Simulation summary

Compound, Symmetry, Case, Theory, Remark, Result
CoAl, #221, "free-standing 0.4 nm thick (110) film, 2-atomic-layer-thick film", RPBE on rescaled PBEsol geometries, this method missed its lab check on elements' work functions, work function 4.49 eV
Al grown pseudomorphically on clean TiN(111) with Ti termination, -, overlayer coverage Θ = 1 monolayer, r2SCAN+rVV10, the slab's magnetism may be an artefact, "work function 4.09 eV; shortest bond from the contact layer to a substrate Ti atom 2.80 Å; Bader charge per atom in the first layer -0.43 e; top-layer spin magnetic moment per atom (Hirshfeld, absolute value) 0.00 μB"
CH3/Pt(111), -, in-plane cell area 1.29 nm², rev-vdW-DF2, -, Φ(θ = 10.1 nm⁻²) 4.68 eV; average Bader charge per adsorbate at a coverage of 10.1 nm⁻² -0.06 e; Φ(θ = 10.9 nm⁻²) 4.65 eV; average Bader charge per adsorbate at a coverage of 10.9 nm⁻² -0.06 e
"Ir(111), with a quarter layer of O in fcc hollows (2×2), after adsorbing 7.9 Cl per nm²", -, 1.02 nm² cell, r2SCAN+rVV10, this method missed its lab check on level shifts, work function 6.11 eV; work function change relative to the unmodified surface 0.35 eV